DFT results

| Compound | Symmetry | Case | Functional | Remark | Result | experiment |
|---|---|---|---|---|---|---|
| CaTa2O6 | P-31m | (10-12) surface | DFT-r2SCAN | - | γ_surf 0.98 J/m² | - |
| AlB4Li | No. 191 | - | DFT-r2SCAN | - | E_form -0.15 eV atom⁻¹ | - |
| HfN4Zr3 (10-12) surface | No. 164 | - | DFT-r2SCAN | - | γ_surf 2.10 J/m² | - |
| Ho2Te3 | No. 70 | - | r²SCAN+rVV10 with independent particles and HSE06's gap, at long wavelengths | - | zero-frequency birefringence at the independent-particle level 0.010; zero-frequency IPA refractive index n(0) 2.92 | - |
| Hf6MoZn5 | Cmmm | - | r²SCAN with the coupling to phonons | - | linear specific heat coefficient at the r2SCAN level 24.65 mJ/(mol K²) | - |
| Au2CuO4 | No. 88 | - | r²SCAN+U | the magnetic order is undecided | largest atomic magnetic moment 0.67 μ_B; magnetization 0.14 T; lowest energy among non-FM spin configurations, referenced to FM 1 meV per magnetic atom | - |
| 2H-WSe2 | P63/mmc | - | r²SCAN+rVV10 | - | volumetric mass density 9.00 g/cm^3; ΔE vs. competing phases 8 meV atom⁻¹; atomisation energy per atom 5.21 eV atom⁻¹ | density 9.32 g/cm³, cohesive energy 5.13 eV per atom (heats of formation) |
| Ga7Te10 | No. 155 | temperature: 300 | Boltzmann equation in r²SCAN+rVV10 | - | lattice thermal conductivity (κ_xx + κ_yy + κ_zz)/3 at 300 K (r2SCAN, BTE) 1.23 W/(m K); lowest principal lattice thermal conductivity at 300 K from the phonon Boltzmann equation with r2SCAN force constants 1.06 W/(m K); anisotropy factor κ_lat(max)/κ_lat(min) at T = 300 K from the BTE with the r2SCAN meta-GGA 1.49; r2SCAN+vdW average phonon linewidth-to-frequency ratio at 300 K 1.1 %; relative coherence contribution to the lattice thermal conductivity at 300 K (dispersion-corrected r2SCAN) 8.00 % | - |
| FeGeSi | Cmce | - | DFT-r2SCAN | - | compression modulus 171 GPa | - |
| O8V2Zn3 | No. 166 | temperature: 300 | DFT-r2SCAN | - | phonon thermal conductivity κ_ph in the direction where it is highest, from the Boltzmann equation with r2SCAN at 300 K 4.22 W/(m K); directionally averaged lattice thermal conductivity κ_l at 300 K for a monoisotopic composition (Peierls–Boltzmann equation, r2SCAN) 3.35 W/(m K); 4-phonon to total scattering rate ratio for heat-carrying modes (phonon BTE, r2SCAN, 300 K) 11.8 %; Λ at κ_cum/κ_L = 0.5 (r2SCAN phonon BTE, 300 K) 21.0 nm; κ_ph,a (300 K, r2SCAN BTE) 2.89 W/(m K); lattice contribution to the thermal conductivity along b at 300 K (Boltzmann transport, r2SCAN meta-GGA) 2.89 W/(m K) | - |
| KBaPb2Hf2TiTaS12 | Pm | gap: own, wavelength: 248, period: 100, width: 30, height: 150 | Meep, on r²SCAN | - | WGP ER (λ = 248 nm) 39.5 dB; transmission of the wire grid at 248 nm 43 % | - |
| Cs2MnSnO4 | Pca21 | - | r²SCAN+U | - | volumetric mass density 5.11 g/cm^3; ΔE vs. competing phases 30 meV atom⁻¹ | - |